First-principles data

PBE gives a two-dimensional (2D) nanosheet of Nb₂ReMoS₈ a DOS within ~0.2 eV of EF of 0.315 states/eV per atom.
SCAN gives CoNi3Ge2Si2 (space group P4mm) (+1.6% uniaxial strain along [001], other dimensions held) a DOS within ~0.2 eV of EF of 0.196 states/eV per atom.
r2SCAN+D4 gives BiTe (bismuth monotelluride) (space group No. 166) a DOS within ~0.2 eV of EF of 0.661 states/eV per atom and a relative energy E_rel (reference: P-3m1 structure) of 153.4 meV per atom.
PBE gives TiMoN₂ (space group No. 166) (at 6 GPa) a DOS within ~0.2 eV of EF of 0.543 states/eV per atom and a Fermi velocity averaged over the Fermi surface of 5.405 10⁵ m/s.
WC gives TaSiC₂ (space group No. 160) a DOS within ~0.2 eV of EF of 0.387 states/eV per atom and a Fermi velocity averaged over the Fermi surface of 3.700 10⁵ m/s.
r2SCAN predicts that La₃Ag (space group No. 194) has a DOS within ~0.2 eV of EF of 1.091 states/eV per atom.
WC predicts that HfVN₂ (space group No. 187) has a DOS within ~0.2 eV of EF of 0.436 states/eV per atom and a Fermi velocity averaged over the Fermi surface of 3.324 10⁵ m/s.
SCAN predicts that CoB (cobalt monoboride) (space group No. 62) (remark: doubtful) has a DOS within ~0.2 eV of EF of 0.148 states/eV per atom.